First-principles data

Within r2SCAN+rVV10, Si0.5Ge0.5(100), with OH on each dimer's Si and H on its Ge, on alternate sides of the row, after replacing 2.4 OH per nm² by Cl (periodic surface cell, 1.23 nm² in area) (remark: one random arrangement of the alloy; this method missed its lab check on level shifts) is found to have a surface-modification-induced change in vacuum level relative to the electrostatic potential at the slab center of 0.70 eV. Within RPBE//r2SCAN+rVV10, NH2/NH-bearing a-Si3N4 + 0.9 HCl(ads)/nm² in a rearranged geometry (periodic surface cell, 1.16 nm² in area) (remark: a rebuilt layer, which a real surface needn't reach; one patch of a glass that a learned potential made) is found to have a surface-modification-induced change in vacuum level relative to the electrostatic potential at the slab center of -0.01 eV.